First-principles data

Task: estimate the HSE06+D3 result for ScSiSe3 in R-3 (+3% biaxial strain in the (0001) plane).
Answer: cell length a 6.667 Å, length of lattice vector c 20.22 Å, density 3.967 g/cc, average nearest-neighbor distance ⟨d_NN⟩ 2.381 Å, shortest bond length from Se to its first coordination sphere 2.299 Å and distance from Se to its farthest first-shell neighbor 2.299 Å